[DFT-r2SCAN] LaMgIr2Ge2 [P-3m1]: elastic tensor component C11 = 224 GPa, elastic tensor component C12 = 125 GPa, elastic tensor component C13 = 84.3 GPa, elastic tensor component C33 = 144 GPa, elastic tensor component C44 = 14.6 GPa, elastic tensor component C14 = 21.9 GPa